Calculated properties

We ran HSE06 on CsSrCl3 [P4/mbm] and found that its computed minimum direct band gap is 6.714 eV. When monoclinic ZnInGaSnN4 [No. 6] is calculated with r²SCAN (remark: without LO-TO splitting), the top zone-centre optical mode is 673 cm-1. When MnSc2O [R3m] is calculated with PBEsol+DMFT, the maximum dynamically screened moment of a d shell in the paramagnetic state is 3.384 μ_B and the maximum short-time (τ = 0) d-shell moment is 3.577 μ_B. We ran rSCAN on CaMg5Bi4 [P-3m1] and found that its average volume per atom is 29.2 Å3/atom. When tetragonal Rb2MgSiO4 [No. 121] is calculated with mBJ (remark: doubtful), the hole effective mass mh* harmonically averaged over directions is 6.768 m_0. When rhombohedral GaAlN2 [No. 166] (at 3 GPa) is calculated with r²SCAN, the computed minimum direct band gap is 3.648 eV. When rhombohedral Mg2Co3Ga [No. 166] (+2% biaxial strain in the (0001) plane) is calculated with r²SCAN, the average DOS within approximately ±0.2 eV of the Fermi level is 0.361 states/eV per atom, the spin polarization ratio near the Fermi energy is -21.05 %, the highest spin moment of any atom is 1.630 μ_B, the strain-induced change in total energy is 9.468 meV atom⁻¹ and the mean biaxial stress (tension positive) is 5.102 GPa. When tetragonal InNiSn [No. 129] is calculated with MACE-MPA-0 (machine-learned potential), the lowest zone-center optical phonon frequency (negative if imaginary) is 55.75 cm-1. We ran LDA on rhombohedral LaFeO3 [No. 167] and found that its total magnetic moment per atom is 0.63 μB/atom. Measurements on LaFeO3 (orthorhombic perovskite, Pnma) find a saturation moment per atom of 0.0088 μB (single crystal, in a saturating field, weak ferromagnetic moment of canted antiferromagnet). We ran HSE06 on tetragonal In5As4Sb [No. 119] and found that its computed minimum direct band gap is 0.203 eV. When TiNiRu5 [P4/mmm] is calculated with HSE06, the lowest zone-center optical phonon frequency (negative if imaginary) is 73.98 cm-1. When rhombohedral KLaO2 [No. 166] is calculated with PET-MAD-S 1.6 (machine-learned potential), the isotropic average of the lattice thermal conductivity tensor at 300 K is 4.801 W/mK, the basal-plane (⊥ c) lattice thermal conductivity at T = 300 K is 6.020 W/mK, the lattice thermal conductivity in the c direction at 300 K is 2.362 W/mK and the isotropic average of the lattice thermal conductivity tensor at 300 K in the absence of isotopic disorder is 4.816 W/mK. We ran PBEsol on B20 CoSi [P213] (+3% uniaxial strain along [111]) and found that its average volume per atom is 10.7 Å3/atom. We ran r²SCAN on orthorhombic Ta3TiV2Cu2 [No. 25] and found that its average DOS within approximately ±0.4 eV of the Fermi level is 0.938 states/eV per atom, its spin polarization ratio near the Fermi energy is 12.65 %, its maximum phonon frequency at Γ (simulation cell) is 343.1 cm-1, its highest spin moment of any atom is 0.726 μ_B and its formation energy referenced to the P42/mmc phases of Ti2VCu and Ta2VCu is -14.25 meV atom⁻¹. We ran HSE06 on BaBi [C2/m] (remark: doubtful: it includes the strain energy of another functional's geometry) and found that its E_form is -0.98 eV/atom. When tetragonal LaW2SiGeC [No. 99] is calculated with r²SCAN+SOC, the average volume per atom is 16.7 Å3/atom.